Within PBEsol, the (010) orthorhombic TaNbNi surface in Fddd (4.2 Å thick film) is found to have an electronic density of states near the Fermi level (within about 0.2 eV) of 1.408 states/eV per atom.

K2NiF4-type Ca<sub>2</sub>SiO<sub>4</sub> in I4/mmm was studied in MACE-MPA-0 (machine-learned potential), where its heat of formation equals -3.03 eV atom⁻¹. As measured, Ca2SiO4 (phase not stated) has a formation enthalpy of -538.5 kcal/mol (298 K).

Within HSE06, a neutral V<sub>Te</sub> center in tetragonal Ni<sub>5</sub>InTe in P4/mmm (cell size N<sub>atoms</sub> = 28) is found to have an electronic density of states near the Fermi level (within about 0.4 eV) of 0.455 states/eV per atom.

A Sr<sub>Rb</sub> center (site 1 of 2) in rhombohedral RbCl in R3m (on 1 of 14 sublattice sites) was studied in r2SCAN, where its lattice parameter along the a axis equals 4.604 angstrom, its c-axis length equals 23.94 angstrom, its average distance from the dopant site to its 6 nearest neighbors equals 2.939 angstrom and its lattice volume change on a per-atom basis equals 1.450 %.